We ran rev-vdW-DF2//r2SCAN+rVV10 on the etch step (*O)2Si(OH)2 + H3PO4(g) → (*O)Si(OH)2(OPO(OH)2) + *OH (H3PO4 breaking the Si-O back bond; once the site has reacted with 1 H2O) on a-SiO$_{2}$ with 4.1 surface OH sites per nm² (at the Si that starts bonded to O at 1.61, O at 1.63, O at 1.63 and O at 1.63 Å, whose 1.63 Å bond breaks, 1.45 nm² cell) (remark: r2SCAN+rVV10 missed its lab check on barriers; a higher saddle may lie on the way; one patch of a glass that a learned potential made; one site of one small amorphous model; the surface is metastable, as it has a lower form) and found that its activation barrier (from the adsorbed state) is 1.15 eV, its transition-state energy (relative to the separated reactants) is -0.25 eV and its reverse barrier is 0.67 eV.